Computed values

Formula & System & Functional & Remark & Core-level Zn 2p binding-energy shift (relative to its element's mean in the defect-free film) [eV] \\
\hline
reduced-density amorphous InGaZnO₄ (ρ = 4.75 g cm⁻³) & Zn atom (with a share of the trapped electrons; neighbours O at 1.96 and 1.97 Å; nearest metal Ga at 2.40 Å; 4.02 Å from the defect) at an O vacancy holding one H (charge -1; as H on metal; the missing O was bonded to 1 Ga and 3 Zn; nearest metals Ga at 1.7 Å, Zn at 1.8 Å, Zn at 2.1 Å, Ga at 3.7 Å and In at 3.7 Å) & LAK ΔSCF on r2SCAN geometries & not checked against measurements; a learned potential made the glass; it may ionize in a larger cell; metals trap two of the electrons, and in HSE06 such forms are almost never as stable as charge +1; without the cell's charged background, about 0.2 eV higher per unit of positive charge & -0.24 \\